| Formula | Symmetry | Theory | Result |
|---|---|---|---|
| Li₃Pa₃USe₈ (lithium protactinium uranium selenide) | R3̄m, no. 166 | r²SCAN | number of electrons in occupied 6d states per Pa atom 2.5; number of electrons in occupied 5f states per Pa atom 1.8; Pa 5f-band center vs. EF (occupied states) -0.97 eV; number of electrons in occupied 6d states per U atom 2.2; number of electrons in occupied 5f states per U atom 3.1; U 5f-band center vs. EF (occupied states) -0.75 eV |
| Th₂RuPt₃Si₄ (thorium ruthenium platinum silicide) | P4̄m2, no. 115 | HSE06 | calculated VBM–CBM gap 0.0 eV |
| BaYCuTe₂Se | Cmcm, no. 63 | r²SCAN+rVV10 | stiffness matrix element C11 89.0 GPa; stiffness matrix element C12 33.1 GPa; stiffness matrix element C13 21.4 GPa; stiffness matrix element C22 70.2 GPa; stiffness matrix element C23 31.7 GPa; stiffness matrix element C33 104 GPa |
| intermetallic Ta₃Cr | Immm, no. 71 | r²SCAN | Ta 5d projected DOS at the Fermi level (states/eV per Ta atom) 0.74; Cr 3d projected DOS at the Fermi level (states/eV per Cr atom) 0.91 |
| Fr₂TcBr₆ (francium technetium bromide) | Fm3̄m, no. 225 | r²SCAN+rVV10 | formation energy -1.3 eV per atom |
| CuCo₅O₈ (copper cobalt oxide) | R3̄m, no. 166 | r²SCAN+U | energy separation to the next valence band of the same spin 0.00 eV |
| intermetallic LaYNb | P4/nmm, no. 129 | r²SCAN | CIE 1976 lightness 81; a* 1; colour coordinate b* 1; CIELAB chroma C* 2 |
| intermetallic Sc₄Ir₂PtZn | R3̄m, no. 166 | r²SCAN | spectral position of the reflectivity minimum 420 nm; minimum reflectance of the dip 29 % |
| intermetallic MnCoGa₂ | P4/mmm, no. 123 | r²SCAN | ε′(633 nm) 5.8; ε2 at 633 nm 24 |
| Ba₅Sb₂P | C2/c, no. 15 | r²SCAN+rVV10 | net magnetic moment μ 0.1 μ_B/atom |
| Cs₂Cu(CO₃)₂ | Fdd2, no. 43 | r²SCAN | convex hull distance ΔE_hull 0.0 meV/atom; E_coh per atom 5.01 eV per atom; calculated density 3.89 g/cm³ |
| Cs₂TlBiCl₆ (cesium thallium bismuth chloride) | P2₁/c, no. 14 | r²SCAN+rVV10 | barycentre of the filled part of the Bi 6s band referenced to the valence band edge Ev -9.75 eV; number of electrons in occupied 6p states per Bi atom 1.8; number of electrons in occupied 3p states per Cl atom 5.6; barycentre of the filled part of the Cl 3p band referenced to the valence band edge Ev -2.55 eV |
| Ba₆Pt₂CuBr₃ (barium platinum copper bromide) | C2/m, no. 12 | r²SCAN+rVV10 | DOS at EF 0.70 per eV per atom |
| Ni3RhIr2 | Fddd | r²SCAN | site-projected magnetic moment of Rh 0.09 μB; site-projected magnetic moment of Ir 0.05 μB |
| C16H24AgKN4O12 | I4/m | r²SCAN+rVV10 | average Bader charge of K 0.93 e; average Bader charge of Ag 1.14 e; average Bader charge of C 0.75 e; average Bader charge of O -1.25 e; average Bader charge of N -1.25 e; average Bader charge of H 0.25 e |
| ZrTi₂PtN (zirconium titanium platinum nitride) | P4/mmm, no. 123 | r²SCAN | ρ × λ (worst axis) 15.7 ×10⁻¹⁶ Ω m²; spin polarization of the current -7 % |